Simulation summary

orthorhombic GaPdLu (space group Pnma) by r2SCAN+rVV10 => net spin moment 0.00 μB/atom
rhombohedral BiYO3 (space group R3c) by r²SCAN => D_calc 7.23 g/cc, energy relative to competing phases 65 meV atom⁻¹, cohesive energy 5.52 eV per atom
rhombohedral ZnCd4S5 (space group R3m) by r²SCAN => D_calc 4.64 g/cc, energy relative to competing phases 24 meV atom⁻¹, cohesive energy 2.87 eV per atom
Zn2In2S5 (space group R3m) by r2SCAN+rVV10 => max. principal κL (300 K, BTE, r2SCAN) 4.25 W/m·K
tetragonal Al2SiSe (space group I-42d) by r2SCAN+rVV10 => max. principal κL (300 K, BTE, r2SCAN) 19.33 W/m·K
tetragonal Al5Cu (space group P4/mmm) by linear response in PBEsol => electron-phonon interaction constant λ 0.42
orthorhombic Cu3SeBr2 (space group Imm2) by r²SCAN => heat of formation -0.30 eV per atom
monoclinic AcSiS3 (space group P2_1/c) by r2SCANh => calculated E_gap 3.72 eV